| Compound | System | Theory | Remark | Result |
|---|---|---|---|---|
| F-43m ZnTe host with iodine incorporated at 1.56% of the tellurium lattice positions (2.8×10²⁰ cm⁻³) | periodic dopant array, charge state q = 0, cell fixed to the undoped r2SCAN+rVV10 lattice, no SOC | TASK on r²SCAN geometries | not checked against measurements; the sampled k-points may miss some valleys | penetration of the Fermi level into the conduction band of the impurity-free host with as many electrons in a uniform positive background 0.389 eV |
| amorphous mixed oxide of indium, gallium and zinc in the atomic proportions 3:2:1 | O atom (neighbours Ga at 1.85 Å (which has 3 O), In at 2.04 Å (6 O), In at 2.28 Å (6 O); 3.04 Å from the defect) at an O vacancy holding one H (charge 0; as H on metal; the missing O was bonded to 2 In, 1 Ga and 1 Zn; nearest metals Zn at 1.9 Å, Ga at 2.0 Å, In at 2.5 Å, In at 3.0 Å and In at 3.6 Å) | DFT (r2SCAN) | not checked against measurements; a learned potential made the glass; it may ionize in a larger cell; this form is never the stable one in HSE06 | ¹⁷O isotropic hyperfine coupling constant -68.7 MHz; smallest-magnitude principal value of the ¹⁷O hyperfine tensor -60.9 MHz; intermediate-magnitude ¹⁷O A-tensor principal component -61.9 MHz; principal ¹⁷O hyperfine coupling constant of largest magnitude -83.4 MHz |
| pristine molybdenum (110) substrate | Ti atom (bonded to 4 O, and to 2 Mo of the surface) of intact adsorbed Ti(OMe)4, θ = 0.89 nm⁻² | r²SCAN ΔSCF on r²SCAN+rVV10 geometries | not checked against measurements; less sure for a transition metal in a compound | core-level Ti 2p3/2 binding-energy shift (relative to Ti bonded to 4 O in gaseous Ti(OMe)4, after adding the adsorbate-free surface's work function) -3.44 eV; initial-state part of the Ti 2p3/2 shift (relative to Ti bonded to 4 O in gaseous Ti(OMe)4, after adding the adsorbate-free surface's work function) 0.26 eV; final-state (screening) part of the Ti 2p3/2 shift (relative to Ti bonded to 4 O in gaseous Ti(OMe)4, after adding the adsorbate-free surface's work function) -3.70 eV |
| gas-phase ligand exchange between HfHI$_3$ and BH$_3$ to form HfH$_2$I$_2$ and BH$_2$I | - | ωB97M-V//ωB97X-D3(BJ) | not checked against measurements | ΔH$_r$(T = 298 K) 121.1 kJ/mol; reaction Gibbs free energy (T = 100 °C, p = 1 bar) 110.4 kJ/mol; reaction Gibbs free energy (T = 200 °C, p = 1 bar) 106.7 kJ/mol; reaction Gibbs free energy (T = 300 °C, p = 1 bar) 102.8 kJ/mol; reaction Gibbs free energy (T = 400 °C, p = 1 bar) 98.8 kJ/mol |